DFT results

| compound | symmetry | theory | elastic constant C44 [GPa] | Poisson's ratio (Hill average) | longitudinal speed of sound in a polycrystal [km/s] | transverse speed of sound in a polycrystal [km/s] | elastic Debye temperature [K] |
|---|---|---|---|---|---|---|---|
| CdLaYAl | No. 216 | HISS | 55.33 | 0.240 | 4.359 | 2.550 | 280.0 |